Simulation summary

Ge2 In4 La2 Ni1 (I4/mmm)
functional: vdW-DF2
average DOS within approximately ±0.2 eV of the Fermi level: 0.543 states/eV per atom

Bi2 Ce1 Ni2 Sc1 (P4̄m2), using the LaCeNi₂Bi₂ cell parameters
functional: DFT-PBEsol
remark: doubtful
average DOS within approximately ±0.2 eV of the Fermi level: 1.466 states/eV per atom

Al2 Ir1 Mg4 Pt1 (P6̄m2), at a pressure of 2 GPa
functional: optB88-vdW
average DOS within approximately ±0.2 eV of the Fermi level: 0.439 states/eV per atom

Cu1 Gd1 Si1 (P6₃/mmc), under biaxial strain of -3% in the (101̄0) plane
functional: LDA+U+SOC
average DOS within approximately ±0.2 eV of the Fermi level: 0.374 states/eV per atom
largest local spin magnetic moment μ_spin: 6.871 μB
maximum on-site orbital magnetic moment (absolute value): 0.008 μB